Simulation summary

r²SCAN, from the optical spectrum run on LiMg₄Au₅Ge₅ (space group I4̄, no. 82) finished: intraband plasma frequency = 6.01 eV
PBEsol, from the optical spectrum run on SrCaInN (space group Cmcm, no. 63), wavelength: 1064, thickness: 10 finished: intraband plasma frequency = 2.60 eV